Simulation summary

Task: estimate the ωB97X-D3(BJ) result for gaseous BiF5 (name: bismuth pentafluoride).
Answer: Bi-F distance (center to ligand) 1.955 Å, smallest F-Bi-F angle 90 degrees and largest F-Bi-F angle 180 degrees